Simulation summary

At the r2SCAN+rVV10 level, the reaction O-WF5* + ZnEt2 → O-WEtF4* + ZnEtF (ligand swap with a co-reactant; following O-H* + WF6 → O-WF5* + HF; the grafted W is bonded to one O of the surface) on α-cristobalite SiO2(101) with 4.9 Q3 silanols (single Si-OH) per nm² (lateral cell area of 1.63 nm²) shows a r(W-C), bond formed, in the product geometry of 2.11 angstrom.